Computed values

hexagonal KGe2V3O9 (P6_3/mmc); r²SCAN+U; highest lattice vibrational frequency 1019 cm^-1; average phonon wavenumber 384 cm^-1; Debye temperature from the mean phonon frequency 736 K; largest phonon band gap 181 cm^-1; vibrational zero-point energy 71.4 meV/atom; mass-specific isochoric heat capacity at 298 K 0.575 J g⁻¹ K⁻¹
CoPt8 (I4/mmm); r²SCAN; highest lattice vibrational frequency 200 cm^-1; average phonon wavenumber 128 cm^-1; Debye temperature from the mean phonon frequency 245 K; largest phonon band gap 0 cm^-1; vibrational zero-point energy 23.8 meV/atom; mass-specific isochoric heat capacity at 298 K 0.134 J g⁻¹ K⁻¹
Zn2GaO2N (Cmc21); r²SCAN; highest lattice vibrational frequency 739 cm^-1; highest zone-centre LO frequency 739 cm^-1; average phonon wavenumber 350 cm^-1; Debye temperature from the mean phonon frequency 672 K; largest phonon band gap 61 cm^-1; vibrational zero-point energy 65.2 meV/atom
tetragonal Mg2NiF6 (P4_2/mnm); r²SCAN+U; highest lattice vibrational frequency 596 cm^-1; highest zone-centre LO frequency 596 cm^-1; average phonon wavenumber 314 cm^-1; Debye temperature from the mean phonon frequency 603 K; largest phonon band gap 0 cm^-1; vibrational zero-point energy 58.5 meV/atom
Pr2O2Te (I4/mmm); r²SCAN; highest lattice vibrational frequency 549 cm^-1; highest zone-centre LO frequency 532 cm^-1; average phonon wavenumber 231 cm^-1; Debye temperature from the mean phonon frequency 444 K; largest phonon band gap 108 cm^-1; vibrational zero-point energy 43.0 meV/atom
trigonal Ca2SnBr6 (P-31m); r²SCAN+rVV10; highest lattice vibrational frequency 241 cm^-1; highest zone-centre LO frequency 238 cm^-1; average phonon wavenumber 111 cm^-1; Debye temperature from the mean phonon frequency 212 K; largest phonon band gap 35 cm^-1; vibrational zero-point energy 20.6 meV/atom
D022 VPd3; r²SCAN; highest lattice vibrational frequency 239 cm^-1; average phonon wavenumber 153 cm^-1; Debye temperature from the mean phonon frequency 294 K; largest phonon band gap 0 cm^-1; vibrational zero-point energy 28.5 meV/atom; mass-specific isochoric heat capacity at 298 K 0.256 J g⁻¹ K⁻¹
hexagonal YPt2Sn (P6_3/mmc); r²SCAN; highest lattice vibrational frequency 193 cm^-1; average phonon wavenumber 116 cm^-1; Debye temperature from the mean phonon frequency 223 K; largest phonon band gap 16 cm^-1; vibrational zero-point energy 21.6 meV/atom; mass-specific isochoric heat capacity at 298 K 0.162 J g⁻¹ K⁻¹
monoclinic GaCrS3 (C2/c); r²SCAN; highest lattice vibrational frequency 416 cm^-1; highest zone-centre LO frequency 416 cm^-1; average phonon wavenumber 243 cm^-1; Debye temperature from the mean phonon frequency 466 K; largest phonon band gap 0 cm^-1; vibrational zero-point energy 45.2 meV/atom
CaRh2Ge2 (I4/mmm); r²SCAN; highest lattice vibrational frequency 269 cm^-1; average phonon wavenumber 177 cm^-1; Debye temperature from the mean phonon frequency 340 K; largest phonon band gap 26 cm^-1; vibrational zero-point energy 32.9 meV/atom; mass-specific isochoric heat capacity at 298 K 0.298 J g⁻¹ K⁻¹
rhombohedral Ba4Nb2WO12 (R3m); r²SCAN; highest lattice vibrational frequency 877 cm^-1; highest zone-centre LO frequency 877 cm^-1; average phonon wavenumber 313 cm^-1; Debye temperature from the mean phonon frequency 600 K; largest phonon band gap 31 cm^-1; vibrational zero-point energy 58.2 meV/atom
hexagonal MgCN2 (P6_3/mmc); r²SCAN; highest lattice vibrational frequency 2286 cm^-1; average phonon wavenumber 597 cm^-1; Debye temperature from the mean phonon frequency 1146 K; largest phonon band gap 706 cm^-1; vibrational zero-point energy 111.1 meV/atom; mass-specific isochoric heat capacity at 298 K 0.991 J g⁻¹ K⁻¹
triclinic BaCo(SO4)2 (P-1); r²SCAN+U; highest lattice vibrational frequency 1269 cm^-1; highest zone-centre LO frequency 1269 cm^-1; average phonon wavenumber 476 cm^-1; Debye temperature from the mean phonon frequency 913 K; largest phonon band gap 311 cm^-1; vibrational zero-point energy 88.5 meV/atom
triclinic C10H12S4 (P-1); r²SCAN+rVV10; highest lattice vibrational frequency 3135 cm^-1; highest zone-centre LO frequency 3135 cm^-1; average phonon wavenumber 1090 cm^-1; Debye temperature from the mean phonon frequency 2091 K; largest phonon band gap 1336 cm^-1; vibrational zero-point energy 202.7 meV/atom
D03 Cu3Al; r²SCAN; highest lattice vibrational frequency 315 cm^-1; average phonon wavenumber 185 cm^-1; Debye temperature from the mean phonon frequency 354 K; largest phonon band gap 74 cm^-1; vibrational zero-point energy 34.3 meV/atom; mass-specific isochoric heat capacity at 298 K 0.424 J g⁻¹ K⁻¹
orthorhombic Cu2CdSiSe2S2 (Fmm2); r²SCAN; highest lattice vibrational frequency 489 cm^-1; highest zone-centre LO frequency 489 cm^-1; average phonon wavenumber 194 cm^-1; Debye temperature from the mean phonon frequency 371 K; largest phonon band gap 75 cm^-1; vibrational zero-point energy 36.0 meV/atom
BaDyFe4O7 (P1); r²SCAN+U; highest lattice vibrational frequency 649 cm^-1; highest zone-centre LO frequency 637 cm^-1; average phonon wavenumber 289 cm^-1; Debye temperature from the mean phonon frequency 554 K; largest phonon band gap 8 cm^-1; vibrational zero-point energy 53.7 meV/atom
monoclinic Ni2Co(PO4)2 (P2_1); r²SCAN+U; highest lattice vibrational frequency 1150 cm^-1; highest zone-centre LO frequency 1150 cm^-1; average phonon wavenumber 468 cm^-1; Debye temperature from the mean phonon frequency 898 K; largest phonon band gap 216 cm^-1; vibrational zero-point energy 87.1 meV/atom
BaGa2Se4 (Cccm); r²SCAN+rVV10; highest lattice vibrational frequency 291 cm^-1; average phonon wavenumber 143 cm^-1; Debye temperature from the mean phonon frequency 275 K; largest phonon band gap 20 cm^-1; vibrational zero-point energy 26.6 meV/atom; mass-specific isochoric heat capacity at 298 K 0.280 J g⁻¹ K⁻¹
orthorhombic CaMg2Ti2O7 (Cmc2_1); r²SCAN; highest lattice vibrational frequency 792 cm^-1; highest zone-centre LO frequency 792 cm^-1; average phonon wavenumber 372 cm^-1; Debye temperature from the mean phonon frequency 713 K; largest phonon band gap 0 cm^-1; vibrational zero-point energy 69.1 meV/atom
trigonal HfAl4C4 (P-3m1); r²SCAN (remark: may be too low, without LO-TO splitting); highest lattice vibrational frequency 871 cm^-1
Tb2O3 (Ia-3); r²SCAN; highest lattice vibrational frequency 601 cm^-1; highest zone-centre LO frequency 601 cm^-1; average phonon wavenumber 302 cm^-1; Debye temperature from the mean phonon frequency 580 K; largest phonon band gap 44 cm^-1; vibrational zero-point energy 56.2 meV/atom
orthorhombic BaGa2Te4 (Cccm); r²SCAN+rVV10; highest lattice vibrational frequency 237 cm^-1; average phonon wavenumber 113 cm^-1; Debye temperature from the mean phonon frequency 217 K; largest phonon band gap 29 cm^-1; vibrational zero-point energy 21.0 meV/atom; mass-specific isochoric heat capacity at 298 K 0.215 J g⁻¹ K⁻¹
Ba3SrRu2O9 (C2/c); r²SCAN; highest lattice vibrational frequency 778 cm^-1; average phonon wavenumber 289 cm^-1; Debye temperature from the mean phonon frequency 554 K; largest phonon band gap 72 cm^-1; vibrational zero-point energy 53.7 meV/atom; mass-specific isochoric heat capacity at 298 K 0.364 J g⁻¹ K⁻¹